First-principles data

formula & space group & system & method & remark & result \\
\hline
hexagonal Cu$_2$Rb$_2$SeTe & P$\bar{6}$m2 & - & r2SCAN meta-GGA & doubtful: the gap is so narrow that the bands may be crossed or inverted & computed smallest direct gap 0.133 eV \\
hexagonal Ni$_3$Fe$_3$SbAs$_2$ & P$\bar{6}$2m & - & SevenNet-0 (machine-learned potential) & not the ground state & highest zone-centre vibration of the computed cell 271.4 cm⁻¹ \\
CsBiIn2Br6 & R3 & - & HSE06 hybrid DFT & without LO-TO splitting & highest zone-center phonon 149 cm⁻¹ \\
MgZrN2 & R-3m & +1% biaxial strain in the (0001) plane & GLLB-SC & - & computed smallest direct gap 3.531 eV \\
InGaP2 & P3m1 & - & HSE06 hybrid DFT & - & volume 23.0 Å³ per atom \\
trigonal Sr$_3$S$_2$Se & P$\bar{3}$m1 & - & DFT (PBEsol) & - & long-wavelength refractive index (mean over directions) 2.245; birefringence (extraordinary less ordinary index) -0.004 \\
tetragonal YPdAlSi$_2$ (yttrium palladium aluminum silicide) & I$\bar{4}$m2 & - & DFT (PBEsol) & - & phonon-limited resistivity at 300 K 33.6 μΩ cm \\
cubic Ni$_3$Pb intermetallic & Pm$\bar{3}$m & lattice fixed to that of Pt$_3$Pb & revTPSS & - & density of states within about 0.2 eV of the Fermi level 0.856 states/eV per atom; mean Fermi velocity 1.160 10⁵ m/s; spin polarisation near the Fermi level -24.27 %; largest spin moment on one atom 0.058 μB \\
Ir5Pt3 & P4/mmm & - & r2SCAN meta-GGA & without LO-TO splitting & highest zone-center phonon 196 cm⁻¹ \\
delafossite CuLaO$_2$ & - & +2.4% biaxial strain parallel to (0001) & rev-vdW-DF2 & - & energy relative to the unstrained cell 10.46 meV/atom; mean in-plane stress, positive in tension 3.698 GPa \\
triclinic Sr$_2$B$_2$S$_5$ & P1 & - & DFT (PBEsol) & - & formation energy -1.19 eV per atom \\
monoclinic NbTa$_3$As$_4$S$_4$ & Pm & - & HSE03 & - & computed band gap 0.00 eV \\